Computed values

1. BaSrCdAs₂ (100) (No. 36), 6.7 Å slab: TM valence band maximum below the vacuum level 3.69 eV
2. Li₂BaCd₂Ge₂ (101̄1) (No. 166), 7.8 Å slab: r2SCAN valence band maximum below the vacuum level 3.32 eV
3. Nb2O2F3 (C2/c), (001) surface, 10.7 Å film: r2SCAN valence band maximum below the vacuum level 4.24 eV
4. MgCd2Se3 (Imm2), (010) surface, 6.4 Å film: r2SCAN valence band maximum below the vacuum level 6.15 eV
5. BaAg₂HfSe₄ (010) (No. 23), 11.4 Å slab: PBEsol valence band maximum below the vacuum level 5.54 eV
6. Al₂GeS (110) (No. 122), 3.9 Å slab: PBEsol valence band maximum below the vacuum level 5.20 eV
7. perovskite YGaO₃ (001) (No. 62), 7.9 Å slab: HSE06 valence band maximum below the vacuum level 7.08 eV
8. inverse perovskite Sr₃GeO (001) (No. 62), 7.1 Å slab: r2SCAN valence band maximum below the vacuum level 2.04 eV
9. Zr2N2Te (P63/mmc), (11-20) surface, 3.7 Å film: r2SCAN valence band maximum below the vacuum level 5.68 eV
10. HgZn4Se2Te3 (R3m), (11-20) surface, 6.3 Å film: AM05 valence band maximum below the vacuum level 5.23 eV
11. laurionite-type SrHOI (110), 9.2 Å slab: r2SCAN valence band maximum below the vacuum level 6.04 eV
12. Hg₃SSe₂ (010) (No. 9), 19.3 Å slab: HSEsol valence band maximum below the vacuum level 5.80 eV
13. BaAgF₅ (100) (No. 2), 8.3 Å slab: PBEsol valence band maximum below the vacuum level 6.93 eV
14. ordered InP₀.₇₅As₀.₂₅ (112̄0) (No. 156), 8.4 Å slab: PBEsol valence band maximum below the vacuum level 5.32 eV
15. AmI2 (P21/c), (001) surface, 11.4 Å film: HSE06 valence band maximum below the vacuum level 4.58 eV
16. BaIn2Te4 (P4/nbm), (101) surface, 10.9 Å film: r2SCAN valence band maximum below the vacuum level 5.40 eV
17. BaSrSbI (112̄0) (No. 160), 9.8 Å slab: LDA valence band maximum below the vacuum level 3.27 eV
18. AsSeCl, nanosheet: PBEsol valence band maximum below the vacuum level 5.83 eV
19. MgCdSSe (010) (No. 8), 8.3 Å slab: r2SCAN valence band maximum below the vacuum level 6.40 eV
20. Te₂Se, neutral vacant Te site (6-fold site) in a sheet, 48-atom supercell: PBEsol (remark: doubtful) valence band maximum below the vacuum level 5.48 eV
21. AgCl (R3m), (11-20) surface, 10.4 Å film: MVS valence band maximum below the vacuum level 6.79 eV; vs expt.: AgCl (Fm-3m): ionisation energy = 6 eV (photoemission threshold)
22. GaPbIO₆ (112̄0) (No. 149), 5.2 Å slab: optPBE-vdW valence band maximum below the vacuum level 6.62 eV
23. MgCd₂SSe₂ (100) (No. 71), 7.8 Å slab: r2SCAN valence band maximum below the vacuum level 5.35 eV
24. GeSSe (Pmm2), sheet, 2 layers: HSE06+D3 (remark: doubtful) valence band maximum below the vacuum level 4.80 eV
25. RuInO₄ (001) (No. 13), 5.2 Å slab: HSE06 (remark: not the ground state) valence band maximum below the vacuum level 6.54 eV
26. Nb₃TeI₇ (No. 156), nanosheet, layer number N = 1: LDA (remark: doubtful) valence band maximum below the vacuum level 4.96 eV
27. CdZnTe2 (Pmc21), (110) surface, 7.7 Å film: PBEsol valence band maximum below the vacuum level 5.27 eV
28. Y2ScIn3Se6 (C2/m), (010) surface, 6.0 Å film: HSE06 valence band maximum below the vacuum level 4.04 eV
29. Zn3SSeTe (Imm2), (100) surface, 6.1 Å film: rVV10 valence band maximum below the vacuum level 5.32 eV
30. RaBe₂P₂ (100) (No. 139), 7.5 Å slab: HISS valence band maximum below the vacuum level 4.59 eV
31. ordered Ga₀.₈Al₀.₂Sb (100) (No. 82), 9.7 Å slab: WC valence band maximum below the vacuum level 4.74 eV
32. ordered Mg₀.₂Cd₀.₈O, (001)-oriented film, thickness of about 9 Å, with substitution of the outermost Cd by Zn: r2SCAN valence band maximum below the vacuum level 5.80 eV